DFT results

When PuSe [Pm-3m] is calculated with mBEEF, the magnetic moment is 3.00 μB per atom. We ran PET-OMat-S (machine-learned potential) on Zn$_3$Cd$_5$Se$_4$Te$_4$ [Cm] and found that its formation energy from the elements is -0.53 eV/atom. When BeCu$_2$GeS$_4$ [I-4] is calculated with HSE06, the mean atomic volume is 17.3 A^3/atom. We ran PET-OMAD-S (machine-learned potential) on PSe$_2$ [R-3m] (remark: doubtful: it includes the strain energy of another functional's geometry) and found that its formation energy from the elements is -0.05 eV/atom.